| crystal | symmetry | system | functional | remark | ¹⁷O principal hyperfine coupling constant (smallest in magnitude) [MHz] | oxygen-17 hyperfine interaction tensor eigenvalue with the middle absolute value [MHz] | largest-magnitude principal value of the ¹⁷O hyperfine tensor [MHz] | core-polarization contribution to the ¹⁷O isotropic hyperfine coupling constant [MHz] |
|---|---|---|---|---|---|---|---|---|
| sapphire (Al2O3) | - | oxygen divacancy, charge -1, spin 1/2, about Ci symmetry, nucleus: O with 4 Al at 1.84 to 1.99 Å, 3.97 Å from the atom with the most spin, mean of 2 alike | HSE06 | - | -39.9 | -40.1 | -49.1 | 1.63 |
| monoclinic O2Zr | P21/c | substitutional titanium impurity at the zirconium site, charge +1, spin 1/2, about C1 symmetry, nucleus: O with 1 Ti at 2.07 Å and 2 Zr at 2.26 to 2.30 Å, with the most spin | HSE06 | a lower, rearranged state exists | 75.4 | 77.0 | -296 | 107 |
| polar orthorhombic HfO2 | Pca21 | oxygen self-interstitial, charge -1, spin 1/2, about C1 symmetry, nucleus: O with 1 O at 2.00 Å and 4 Hf at 2.07 to 2.88 Å, part of the defect and with the most spin | HSE06 | this charge is never the stable one; the electron may be partly the host's own | 26.0 | 27.2 | -246 | 78.4 |
| alpha-quartz O2Si | - | defect pair of a substitutional boron impurity at the silicon site and a substitutional tin impurity at the silicon site, charge 0, spin 1/2, about C1 symmetry, nucleus: O with 1 B at 1.50 Å and 1 Sn at 1.97 Å, with the most spin | HSE06 | - | 26.4 | 30.5 | -230 | 74.2 |
| ZnO (zinc oxide) | - | substitutional chromium impurity at the zinc site, charge +2, spin 1, about C3v symmetry, nucleus: O with 1 Cr at 1.79 Å and 3 Zn at 2.11 Å, 1.79 Å from the atom with the most spin | HSE06 | - | -3.43 | -3.43 | 10.0 | 0.93 |
| tetragonal GeO2 | - | defect pair of a substitutional nitrogen impurity at the oxygen site and an oxygen-site vacancy, charge +2, spin 1/2, about C2v symmetry, nucleus: O with 3 Ge at 1.88 to 1.90 Å, 3.21 Å from the atom with the most spin, mean of 2 alike | HSE06 | - | -0.69 | 1.12 | 1.15 | 0.22 |
| InGaZnO4 (indium gallium zinc oxide) | P2/m | substitutional technetium impurity at the gallium site, Ga and Zn ordered in rows, charge +3, spin 1/2, about Cs symmetry, nucleus: O with 1 Tc at 1.76 Å, 1 Ga at 2.09 Å and 1 Zn at 2.23 Å, 1.76 Å from the atom with the most spin, mean of 2 alike | HSE06 | - | 4.40 | 5.88 | -16.2 | 1.77 |
| antiferrodistortive O3SrTi | - | titanium-site vacancy, charge -1, spin 1/2, about C1 symmetry, nucleus: O with 2 Ti at 1.86 to 2.06 Å and 3 Sr at 2.70 to 2.84 Å, 2.9 Å from the atom with the most spin | HSE06 | this charge is never the stable one; the state is in doubt; some of the distortion may be the host's own | -1.78 | -1.85 | -10.7 | 2.35 |
| monoclinic Ga2O3 | - | defect pair of a substitutional aluminum impurity at the gallium site and a gallium-site vacancy, charge -1, spin 1, on the Ga site with 4 O at a mean 1.84 Å and the Ga site with 4 O at a mean 1.84 Å, about C2h symmetry, nucleus: O with 2 Ga at 1.97 Å, with the most spin, mean of 2 alike | HSE06 | - | 43.2 | 44.4 | -159 | 57.9 |
| sinoite (N2OSi2) | - | defect pair of oxygen on the nitrogen site and a hydrogen interstitial, charge -1, spin 1/2, about C1 symmetry, nucleus: O with 2 Si at 1.66 to 1.76 Å, 1.76 Å from the atom with the most spin | HSE06 | this charge is never the stable one | -56.9 | -58.7 | -158 | 26.4 |
| bixbyite In2O3 | Ia-3 | S on O's site, charge +3, spin 1/2, about C1 symmetry, nucleus: O with 4 In at 2.07 to 2.31 Å, 3.26 Å from the atom with the most spin | HSE06 | this charge is never the stable one | 3.85 | 4.00 | -25.1 | 8.48 |
| ordered Hf0.5Zr0.5O2 | Pc | substitutional titanium impurity at the hafnium site, polar orthorhombic phase, Hf and Zr in alternate (001) planes, charge +2, spin 1, about C1 symmetry, nucleus: O with 1 Ti at 1.94 Å, 2 Zr at 2.16 to 2.36 Å and 1 Hf at 2.31 Å, 2.66 Å from the atom with the most spin | HSE06 | a lower, rearranged state exists | 0.39 | -0.45 | -8.16 | 2.22 |
| rutile O2Sn | - | substitutional nitrogen impurity at the oxygen site, charge +3, spin 1, about C1 symmetry, nucleus: O with 1 N at 1.27 Å and 2 Sn at 2.30 to 2.31 Å, 1.27 Å from the atom with the most spin | HSE06 | this charge is never the stable one | 20.2 | -20.8 | -61.7 | 32.6 |
| hafnon (HfO4Si) | - | defect pair of a substitutional nitrogen impurity at the oxygen site and a hydrogen interstitial, charge +1, spin 1/2, about C1 symmetry, nucleus: O with 1 Si at 1.64 Å and 2 Hf at 2.14 to 2.29 Å, 2.64 Å from the atom with the most spin | HSE06 | this charge is never the stable one | -8.51 | -8.77 | -21.5 | 3.25 |